DFT results

r2SCAN meta-GGA predicts that an O atom (bonded to 2 Ga and 1 Zn; 3.46 Å from the defect) at interstitial H (charge -1; as H on metal; nearest metals Zn at 1.7 Å, Zn at 1.7 Å, Ga at 3.1 Å, Ga at 3.2 Å and Ga at 3.4 Å) in amorphous Ga-Zn oxide (Ga:Zn = 1:1) (remark: not checked against measurements; a learned potential made the glass; usually not the lowest form at this charge; without the cell's charged background, about 0.2 eV higher per unit of positive charge; with the core hole its sign may differ) has an initial-state O 1s binding-energy shift (relative to its element's mean in the defect-free film) of -0.40 eV and an initial-state O 1s binding-energy shift (relative to the same atom without the defect) of -0.06 eV. r2SCAN meta-GGA predicts that an O atom (bonded to 3 In and 1 Zn; 3.80 Å from the defect) at an O vacancy (charge 0; the missing O was bonded to 1 In and 3 Zn; nearest metals Zn at 1.9 Å, In at 2.2 Å, Zn at 2.3 Å, Zn at 2.3 Å and In at 3.3 Å) in non-crystalline In-Zn oxide of metal composition In:Zn = 2:1 (remark: not checked against measurements; a learned potential made the glass; includes a lasting rearrangement of the glass; with the core hole its sign may differ) has an initial-state O 1s binding-energy shift (relative to its element's mean in the defect-free film) of 0.40 eV and an initial-state O 1s binding-energy shift (relative to the same atom without the defect) of -0.06 eV. r2SCAN meta-GGA predicts that an O atom (bonded to 2 In, 1 Ga and 1 Zn; 2.79 Å from the defect) at an O vacancy with one H 3.7 Å away (charge -1; as H on metal; the missing O was bonded to 1 In, 1 Ga and 1 Zn; the metals nearest to the vacant site are In at 2.2 Å, In at 2.6 Å, Ga at 3.3 Å, Zn at 3.6 Å and Ga at 3.8 Å) in amorphous In-Ga-Zn oxide (In:Ga:Zn = 2:1:1) (remark: not checked against measurements; a learned potential made the glass; it may ionize in a larger cell; metals trap two of the electrons, and in HSE06 such forms are almost never as stable as charge +1; includes a lasting rearrangement of the glass; without the cell's charged background, about 0.2 eV higher per unit of positive charge; with the core hole its sign may differ) has an initial-state O 1s binding-energy shift (relative to its element's mean in the defect-free film) of 0.21 eV and an initial-state O 1s binding-energy shift (relative to the same atom without the defect) of 0.01 eV. r2SCAN meta-GGA predicts that an O atom (bonded to 2 In and 1 Zn; to 3 In and 1 Zn without the defect; 3.00 Å from the defect) at an O vacancy with one H 2.8 Å away (charge -1; as H on metal; the missing O was bonded to 3 In; the metals nearest to the vacant site are In at 1.9 Å, In at 2.0 Å, In at 2.5 Å, In at 3.1 Å and In at 3.2 Å) in amorphous In-Ga-Zn-O (In:Ga:Zn = 4:2:3) (remark: not checked against measurements; a learned potential made the glass; metals trap two of the electrons, and in HSE06 such forms are almost never as stable as charge +1; without the cell's charged background, about 0.2 eV higher per unit of positive charge; with the core hole its sign may differ) has an initial-state O 1s binding-energy shift (relative to its element's mean in the defect-free film) of -0.08 eV and an initial-state O 1s binding-energy shift (relative to the same atom without the defect) of 0.13 eV.